Calculated properties

| compound | symmetry | system | functional | remark | distance between the Ru-Ru neighbours that the load stretches most (at 0% biaxial strain) [Å] | distance between the Ru-Ru neighbours that the load stretches most (at 0.8% biaxial strain) [Å] | distance between the Ru-Ru neighbours that the load stretches most (at 2% biaxial strain) [Å] |
|---|---|---|---|---|---|---|---|
| Ru | Fm-3m | biaxial tension, ε_xx = ε_yy, σ_zz = 0, z ⊥ (111) | r2SCAN | run without spin, though a magnetic state lies lower at the highest stress | 2.676 | 2.698 | 2.730 |